[vdW-DF-cx] magnesium nickel nitride Mg₂NiN₂ (space group C2/m), (001) in-plane biaxial strain of +1.5% (remark: doubtful: it relaxed to a cell whose proportions differ from the given one's by over 8%): energy relative to the unstrained cell = 4.020 meV/atom, mean in-plane stress, positive in tension = 3.565 GPa
[TM] Ag₂MgSe₄Si (space group I4̄2m), under uniaxial strain of +3% in the [001] direction: energy relative to the unstrained cell = 1.947 meV/atom, uniaxial stress, positive in tension = 0.892 GPa
[PET-OMat-S (machine-learned potential)] ordered BaGa₀.₅Al₀.₅ (space group R3m), (0001) in-plane biaxial strain of +4.5%: energy relative to the unstrained cell = 24.83 meV/atom, mean in-plane stress, positive in tension = 1.938 GPa
[PBEsol] ordered MgSe₀.₅Te₀.₅ (space group R3̄m), biaxially strained by -2.4% in the (0001) plane, cell otherwise fixed: energy relative to the unstrained cell = 13.15 meV/atom, mean in-plane stress, positive in tension = -3.684 GPa
[BEEF-vdW] AsCuIn₂Se₂ (space group I4̄m2), (001) in-plane biaxial strain of +1.5%: energy relative to the unstrained cell = 2.093 meV/atom, mean in-plane stress, positive in tension = 0.817 GPa
[PET-OMat-S+D3(BJ) (machine-learned potential)] 3R-indium(II) selenide, sheared by +3.38% between the [11̄00] and [112̄0] axes: energy relative to the unstrained cell = 2.126 meV/atom, shear stress = 0.708 GPa
[PBEsol] palladium silicide Pd₃Si₂ (space group R3̄m), (0001) in-plane biaxial strain of +2.4% (remark: doubtful): energy relative to the unstrained cell = 11.80 meV/atom
[PBEsol] indium sesquioxide (space group Pbcn), under uniaxial strain of -1.5% in the [010] direction: energy relative to the unstrained cell = 1.719 meV/atom, uniaxial stress, positive in tension = -2.920 GPa
[r2SCAN] In5PAs2Sb2 (space group Imm2), +2.4% shear strain between [100] and [001]: energy relative to the unstrained cell = 1.881 meV/atom, shear stress = 0.831 GPa
[PBEsol] zinc-blende ZnS (space group F-43m), +1% biaxial strain in the (111) plane: energy relative to the unstrained cell = 1.334 meV/atom, mean in-plane stress, positive in tension = 1.553 GPa
[MS1] CSY₂ (space group R3m), (112̄0) in-plane biaxial strain of -2.25%: energy relative to the unstrained cell = 15.11 meV/atom, mean in-plane stress, positive in tension = -5.573 GPa
[PBEsol] yttrium scandium indium nitride YScInN₃ (space group P3m1), (101̄0) in-plane biaxial strain of -2.25%: energy relative to the unstrained cell = 16.36 meV/atom, mean in-plane stress, positive in tension = -9.370 GPa
[r2SCAN] AlB₄N₅ (space group R3m), (0001) in-plane biaxial strain of +0.5%: energy relative to the unstrained cell = 0.731 meV/atom, mean in-plane stress, positive in tension = 4.074 GPa
[r2SCAN+D3(BJ)] SeTe₂ (space group P6₃mc), under uniaxial strain of +2% in the [11̄00] direction: energy relative to the unstrained cell = 2.069 meV/atom, uniaxial stress, positive in tension = 1.085 GPa
[PBEsol] M'-type yttrium orthotantalate, biaxially strained by -1.5% in the (010) plane, cell otherwise fixed: energy relative to the unstrained cell = 7.737 meV/atom, mean in-plane stress, positive in tension = -7.068 GPa
[HSE06] Pb₃S₂Se₃Sn₂ (space group R3m), biaxially strained by -1.5% in the (112̄0) plane, cell otherwise fixed: energy relative to the unstrained cell = 3.463 meV/atom, mean in-plane stress, positive in tension = -1.656 GPa